[PBE] ordered Al0.125In0.125Ga0.75Sb in F-43m, cubic, (110) in-plane biaxial strain of +1%: energy relative to the unstrained cell = 1.610 meV/atom, mean in-plane stress, positive in tension = 0.904 GPa
[PET-OMat-S (machine-learned potential)] HfPtSi2 in Pmn21, orthorhombic, (100) in-plane biaxial strain of -1.5%: energy relative to the unstrained cell = 4.496 meV/atom, mean in-plane stress, positive in tension = -2.968 GPa
[MACE-MPA-0 (machine-learned potential)] Co2NiP2Rh in P-62m, hexagonal, +1% [0001] uniaxial strain: energy relative to the unstrained cell = 0.459 meV/atom, uniaxial stress, positive in tension = 1.303 GPa
[PBEsol] ordered CsCl0.5Br0.5 in P4/mmm, tetragonal, (001) in-plane biaxial strain of +3.6%: energy relative to the unstrained cell = 9.496 meV/atom, mean in-plane stress, positive in tension = 1.246 GPa
[SevenNet-l3i5 (machine-learned potential)] ordered Mg0.5Cd0.5S in R-3m, rhombohedral, -0.8% [11-20] uniaxial strain: energy relative to the unstrained cell = 0.358 meV/atom, uniaxial stress, positive in tension = -0.739 GPa
[rev-vdW-DF2] ordered Cd0.5Zn0.5Se0.5Te0.5 in Pmm2, orthorhombic, ε_biax = +2% in the (001) plane, all other strains zero: energy relative to the unstrained cell = 6.807 meV/atom, mean in-plane stress, positive in tension = 1.790 GPa
[MACE-MPA-0+D3(BJ) (machine-learned potential)] GeN4SiSn in P21/m, monoclinic, (001) in-plane biaxial strain of -1%: energy relative to the unstrained cell = 1.972 meV/atom, mean in-plane stress, positive in tension = -2.430 GPa
[PET-MAD-S 1.6 (machine-learned potential)] Hf3CN2 in P-3m1, +0.8% biaxial strain in the (0001) plane: energy relative to the unstrained cell = 1.939 meV/atom, mean in-plane stress, positive in tension = 3.244 GPa
[rigid-ion Morse (force field)] Cu2O in Pn-3m, cubic, [001]–[110] shear strain: +4.5%: energy relative to the unstrained cell = 1.640 meV/atom, shear stress = 0.917 GPa
[r2SCAN+D3(BJ)] anti-CdCl2-type Cs2O in R-3m, -1.2% biaxial strain in the (0001) plane: energy relative to the unstrained cell = 0.825 meV/atom, mean in-plane stress, positive in tension = -0.346 GPa
[PBE] HfNbO6Pb2 in P4/mmm, tetragonal, -0.5% [001] uniaxial strain (remark: doubtful: it includes the strain energy of another functional's geometry): energy relative to the unstrained cell = 1.744 meV/atom
[PET-MAD-S 1.6 (machine-learned potential)] ordered AlP0.5Sb0.5 in R3m, rhombohedral, (0001) in-plane biaxial strain of +1.6%: energy relative to the unstrained cell = 4.901 meV/atom, mean in-plane stress, positive in tension = 1.951 GPa
[PBEsol] Nb2O10TaV in Pm, monoclinic, (001) in-plane biaxial strain of -0.75%: energy relative to the unstrained cell = 1.347 meV/atom, mean in-plane stress, positive in tension = -1.926 GPa
[MACE-MPA-0 (machine-learned potential)] GeSi10Sn in Cm, monoclinic, ε_biax = -3.6% in the (010) plane, all other strains zero: energy relative to the unstrained cell = 37.03 meV/atom, mean in-plane stress, positive in tension = -8.101 GPa
[MACE-MPA-0 (machine-learned potential)] MoNi2Sn in Fm-3m, +1% biaxial strain in the (001) plane: energy relative to the unstrained cell = -0.619 meV/atom, mean in-plane stress, positive in tension = -0.527 GPa
[r2SCAN] Ga3AsSb2 in I-4m2, +2.4% uniaxial strain along [001], other dimensions held: energy relative to the unstrained cell = 4.177 meV/atom, uniaxial stress, positive in tension = 2.167 GPa
[CHGNet 0.3.0 (machine-learned potential)] rock salt PbTe, -1.5% [111] uniaxial strain: energy relative to the unstrained cell = 0.303 meV/atom, uniaxial stress, positive in tension = -0.176 GPa
[MACE-MPA-0 (machine-learned potential)] CoHfNi2Si4 in Pm, monoclinic, +2% [100] uniaxial strain: energy relative to the unstrained cell = 1.705 meV/atom, uniaxial stress, positive in tension = 2.017 GPa
[GFN1-xTB (tight binding)] GeSi2 in P3m1, trigonal, ε_biax = -2.4% in the (11-20) plane, all other strains zero: energy relative to the unstrained cell = 16.90 meV/atom, mean in-plane stress, positive in tension = -5.250 GPa
[CHGNet 0.3.0+D3(BJ) (machine-learned potential)] ordered SrHf0.5Ti0.5O3 in P4/mmm, tetragonal, -1.5% [100] uniaxial strain: energy relative to the unstrained cell = 1.907 meV/atom, uniaxial stress, positive in tension = -3.136 GPa
[PET-OMat-S (machine-learned potential)] Ge2Ta in I4/mmm, tetragonal, ε = +3% along [100], all other strain components zero: energy relative to the unstrained cell = 8.864 meV/atom, uniaxial stress, positive in tension = 5.536 GPa
[CHGNet 0.3.0 (machine-learned potential)] CuGeIn2O6 in P-6m2, hexagonal, (11-20) in-plane biaxial strain of -1.5%: energy relative to the unstrained cell = -1.773 meV/atom, mean in-plane stress, positive in tension = -0.822 GPa
[PBE] pyrite-type O2Sn, (111) in-plane biaxial strain of -1%: energy relative to the unstrained cell = 2.895 meV/atom, mean in-plane stress, positive in tension = -3.782 GPa
[PET-OMat-S (machine-learned potential)] ordered Cd0.6Hg0.4S0.4Te0.6 in Cm, monoclinic, (001) in-plane biaxial strain of +1.5%: energy relative to the unstrained cell = 1.856 meV/atom, mean in-plane stress, positive in tension = 0.602 GPa